{"formula": "In2O3 in the amorphous phase", "case": "In atom (bonded to 6 O; to 5 O without the defect; 2.65 Å from the defect) at interstitial H (charge -1; as a hydroxyl; nearest metals In at 2.6 Å, In at 2.6 Å, In at 2.8 Å, In at 2.9 Å and In at 3.0 Å)", "xc": "LAK on r2SCAN geometries", "remark": "such values missed their lab check, which had only other elements; a learned potential made the glass; it may ionize in a larger cell; metals trap two of the electrons, and in HSE06 such forms are almost never as stable as charge +1; includes a lasting rearrangement of the glass", "C_Q (e²qQ/h) of ¹¹⁵In [MHz]": -290}
{"formula": "amorphous oxide with a metal composition of In:Ga:Zn = 5:1:3", "case": "In atom (neighbours O at 2.04, 2.11, 2.22 and 2.23 Å; H at 1.84 Å; nearest metal In at 3.14 Å; 1.84 Å from the defect) at an O vacancy holding one H (charge -1; as H on metal; the missing O was bonded to 2 In, 1 Ga and 1 Zn; nearest metals In at 1.8 Å, In at 1.9 Å, In at 2.7 Å, In at 3.3 Å and Ga at 3.6 Å)", "xc": "HSE06 on r2SCAN geometries", "remark": "such values missed their lab check, which had only other elements; a learned potential made the glass; it may ionize in a larger cell; metals trap two of the electrons, and in HSE06 such forms are almost never as stable as charge +1", "C_Q (e²qQ/h) of ¹¹⁵In [MHz]": 285, "quadrupole asymmetry parameter η": 0.63}
{"formula": "amorphous InGaZnO4 generated with a cooling rate of 270 K/ps", "case": "In atom (bonded to 6 O at 2.07 to 2.35 Å), defect-free, quenched sample 6", "xc": "LAK on r2SCAN geometries", "remark": "such values missed their lab check, which had only other elements; a learned potential made the glass", "C_Q (e²qQ/h) of ¹¹⁵In [MHz]": 272}
{"formula": "amorphous InZnO_x (In/Zn = 5/1)", "case": "In atom (bonded to 6 O at 2.12 to 2.48 Å), defect-free, quenched sample 1", "xc": "LAK on r2SCAN geometries", "remark": "such values missed their lab check, which had only other elements; a learned potential made the glass", "C_Q (e²qQ/h) of ¹¹⁵In [MHz]": 224}